Ca5MgTe6 (C2/m), interstitial Ca, in the growth that favours it most / r²SCAN+rVV10 with HSE06 band edges (remark: further charges may be stable) / formation energy with the Fermi level at midgap: 1.42 eV
amorphous Ti$_{0.7}$Y$_{0.3}$O$_{1.85}$/AlGaAs$_2$ heterojunction / r²SCAN with hybrid band edges (remark: a learned potential made the glass; this method failed its lab check) / conduction-edge offset (barrier for electrons): 0.266 eV
NiAgAu (P4/nmm, #129), 197Au Mössbauer spectrum / r²SCAN / nuclear quadrupole splitting of Au: 0.09 mm/s / electric field gradient V$_{zz}$ at Au: 0.86 ×10²¹ V/m² / gold electric field gradient (EFG) asymmetry parameter: 0.00
Ir$_2$B$_3$ (P6$_3$/mmc, #194) / r²SCAN / electric field gradient V$_{zz}$ at Ir: -41.2 ×10²¹ V/m² / iridium electric field gradient (EFG) asymmetry parameter: 0.00 / magnitude of the Ir quadrupole coupling constant: 814 MHz / highest ν$_{NQR}$(Ir): 407 MHz